[rev-vdW-DF2] (101) surface of α-cristobalite SiO2 with 4.9 Q³ silanols/nm², band of the O-H stretch of weakly hydrogen-bonded OH bonded to Si (the 3rd highest in wavenumber of 3 such; one mode per cell) at the reacting site after the step Hf-O-H* + ZrCl4 → Hf-O-ZrCl3* + HCl (earlier: HfCl4 binds at O-H and loses Cl as HCl, then H2O replaces the grafted group's Cl with OH, releasing HCl (three times)), 1.6 nm² cell (remark: the product may have lower forms): average length of the stretching bonds = 0.983 angstrom